Calculated properties

## (010) orthorhombic ReUB4 surface in No. 65, 9.3 Å film
N12 results
density of states within about 0.2 eV of the Fermi level: 0.786 states/eV per atom

## tetragonal In2Pd4Ca in No. 140
DFT (r2SCAN) results
density of states within about 0.4 eV of the Fermi level: 0.411 states/eV per atom

## CaPd3Au2 in P6/mmm, Pt substituting for Pd, 5.56% Pt
DFT (r2SCAN) results
lattice constant a: 5.395 Å
lattice constant c: 4.510 Å
mean distance from the doped site to its 8 nearest neighbours: 2.720 Å
change in volume per atom: 0.026 %

## monoclinic SnPbMg2S4 in No. 10, neutral magnesium vacancy (site 2 of 2), 32-atom cell, from the pure elements
mBEEF results
remark: doubtful: it includes the strain energy of another functional's geometry
defect formation energy: 2.8 eV